rev-vdW-DF2 gives Re_6/1T-HfS2 (monolayer) (lowest-energy structure found, unreacted with the surface) (remark: the same calculation in r2SCAN+rVV10 missed its lab check; a much lower form may have been missed; rests on an intact structure that is metastable against reacting with the surface; the flat form isn't level) an Eb/n relative to isolated adatoms (positive = attractive) of 1.11 eV, an excess energy per atom relative to the bulk metal of 2.69 eV, a per-atom atomization energy of the supported cluster, to free atoms and the bare surface of 5.39 eV and an energy required to break up into separate 4- and 2-atom clusters on the surface of 4.37 eV. r2SCAN gives an O vacancy near the interface of orthorhombic Hf0.5Zr0.5O2(100) on amorphous Al2O3 (2.9 Å into the amorphous Al2O3 from interface 2, at a site bonded to 3 Al) (remark: one site in one model; shallow levels aren't counted; a lower structure may be missing) a favoured charge state with the Fermi level at the valence band edge of orthorhombic Hf0.5Zr0.5O2 of 2 e and a q_stable at EF = E_CBM of orthorhombic Hf0.5Zr0.5O2 of 0.00 e.